Calculated properties

Q: What does DFT-PBEsol give for NaCuC2 [P4/mmm] (+2% biaxial strain in the (110) plane) (remark: without LO-TO splitting)?
A: The maximum zone-center phonon frequency (no LO-TO splitting) is 1907 cm^-1.